Calculated properties

With DFT (PBE), we obtain for AlSb(1 1 0) surface (8.8 Å thick) a surface energy of 0.54 J/m2.